{"compound": "SiO2 (amorphous, OH surface density 4.1/nm²)", "system": "etch step (*O)3SiF + CF4(g) → (*O)2SiF2 + *OCF3 (CF4 breaking the Si-O back bond), at the Si that starts bonded to F at 1.56, O at 1.61, O at 1.62 and O at 1.63 Å, whose 1.63 Å bond breaks, 1.45 nm² cell", "method": "transition-state theory on HSE06-D3(BJ)//r²SCAN+rVV10", "remark": "r2SCAN+rVV10 missed its lab check on barriers; one patch of a glass that a learned potential made; one site of one small amorphous model; the surface is metastable, as it has a lower form", "log10 of the rate of crossing the barrier in s⁻¹ (from the gas at 1 Torr, per free site, 25 °C)": -45.9, "log10 of the rate of crossing the barrier in s⁻¹ (from the gas at 1 Torr, per free site, 250 °C)": -25.2, "log10 of the rate of crossing the barrier in s⁻¹ (from the gas at 1 Torr, per free site, 600 °C)": -14.0, "log10 of the rate constant of crossing the barrier in s⁻¹ (from the adsorbed state, 25 °C)": -43.7, "log10 of the rate constant of crossing the barrier in s⁻¹ (from the adsorbed state, 250 °C)": -19.8, "log10 of the rate constant of crossing the barrier in s⁻¹ (from the adsorbed state, 600 °C)": -7.1}
{"compound": "H-terminated Si(111) with one H per top-layer Si atom", "system": "etch step (*Si)SiF3 + H2O(g) → *SiH + SiF3(OH)(g) (H2O breaking the last Si-Si back bond; once the site has reacted with 2 HF), 1.15 nm² cell", "method": "transition-state theory on ωB97M-V//r²SCAN+rVV10 with a CCSD(T) cluster correction", "remark": "r2SCAN+rVV10 missed its lab check on barriers; a lower path may exist", "log10 of the rate of crossing the barrier in s⁻¹ (from the gas at 1 Torr, per free site, 25 °C)": -24.3, "log10 of the rate of crossing the barrier in s⁻¹ (from the gas at 1 Torr, per free site, 250 °C)": -12.8, "log10 of the rate of crossing the barrier in s⁻¹ (from the gas at 1 Torr, per free site, 600 °C)": -6.7, "log10 of the rate constant of crossing the barrier in s⁻¹ (from the adsorbed state, 25 °C)": -18.1, "log10 of the rate constant of crossing the barrier in s⁻¹ (from the adsorbed state, 250 °C)": -5.7}
{"compound": "clean Si(001)-(2×1)", "system": "reaction SiHCl3(g) → SiCl3* + H* (dissociative adsorption) at neighbouring atoms of two dimers in one row (bare Ge and bare Ge), 2.36 nm² cell", "method": "transition-state theory on RPBE//r²SCAN+rVV10", "remark": "r2SCAN+rVV10 missed its lab check on barriers; a state with two lone dangling bonds may have a lower, spin-polarized form", "log10 of the rate of crossing the barrier in s⁻¹ (from the gas at 1 Torr, per free site, 400 °C)": -4.9, "log10 of the rate of crossing the barrier in s⁻¹ (from the gas at 1 Torr, per free site, 600 °C)": -3.5, "log10 of the rate of crossing the barrier in s⁻¹ (from the gas at 1 Torr, per free site, 800 °C)": -2.5, "log10 of the rate of crossing the barrier in s⁻¹ (from the gas at 1 Torr, per free site, 1000 °C)": -1.8}